First-principles data

A C atom (in C2H6GaO3; bonded to 3 H and O) of the adsorbed product of the step O-GaMe2* + O3 → O-GaMe(OOOMe)* (earlier: GaMe3 binds at O-H and loses Me as CH4) on (101) face of alpha-cristobalite SiO₂ carrying 4.9 hydroxyls per square nanometre as single silanols (coverage 0.61 × 10¹⁴ cm⁻²) was studied in r2SCAN ΔSCF on r2SCAN+rVV10 geometries (remark: its lab check passed, but had no case like this; the product may have lower forms), where its C 1s binding energy (referenced to the vacuum level of the adsorbate-free surface, calibrated to one measured line) equals 291.53 eV.
Within PBEsol ΔSCF on r2SCAN+rVV10 geometries, a C atom (in C6H18N3Zr; bonded to 3 H and N; one of 6 alike) of the adsorbed product of the step O-H* + Zr(NMe2)4 → O-Zr(NMe2)3* + HNMe2 on hydroxylated monoclinic HfO2(-111), with 2.3 terminal OH, 2.3 bridging OH and 2.3 H2O per nm² (coverage 0.76 per nm²) (remark: its lab check passed, but had no case like this; the product may have lower forms) is found to have a C 1s binding energy (referenced to the vacuum level of the adsorbate-free surface, calibrated to one measured line) of 290.43 eV.